Compound, Case, Method, Remark, ΔE_B(B 1s) relative to B bound to 3 Cl in BCl3(g) [eV]
"NH2/H-terminated Si(100)-(2×1) (one of each per dimer, all NH2 on the same side of the dimer row)", "B atom (bonded to 3 Cl, and to N of the surface) of intact adsorbed BCl3, at a coverage of 0.85/nm²", HSE06 ΔSCF on r²SCAN+rVV10 geometries, not checked against measurements, -3.17